Calculated properties

Crystal, System, Functional, Remark, "Δ(E_vac − E_VBM) relative to the bare film (bulk VBM, mean of the two faces) [eV]"
free-standing (011) slab of polar orthorhombic (Pca21) Hf0.5Zr0.5O2 with 8 cation layers, "polar c axis, alternating Hf and Zr planes, 1×2 supercell, 1 F⁻ adsorbed on the positive surface and 1 O replaced by F on the negative surface per 75 Å² cell", one-shot HSE06 on r²SCAN+rVV10 orbitals and geometries, not checked against measurements; the bare film is only metastable, 1.14
"freestanding ZrO2 membrane with (100) faces and 6 cation layers, derived from the antipolar orthorhombic Pbca polymorph", "Miller indices referred to a 10.1 × 5.3 × 5.1 Å cell, 4 H2O adsorbed per 27 Å² surface cell on each side", HSE06 on r²SCAN+rVV10 geometries, not checked against measurements; the bare film is only metastable; some molecules are loosely bound and turn easily; sensitive to the arrangement of H, 0.25